{"formula": "orthorhombic MoCu2Se4", "sg": "Aem2", "xc": "hybrid DFT (HSE06)", "calculated band gap [eV]": 0.00}
{"formula": "monoclinic AlInHg2Cl4", "sg": "Cm", "xc": "DFT (LDA)", "remark": "doubtful: it includes the strain energy of another functional's geometry", "formation energy [eV/atom]": -1.02}
{"formula": "Ir3Co13", "sg": "Cmm2", "xc": "DFT (PBEsol)", "volume [Å³/atom]": 11.1}
{"formula": "tetragonal GaAlSc6O", "sg": "P42/mmc", "xc": "DFT (PBEsol)", "formation energy [eV/atom]": -0.99}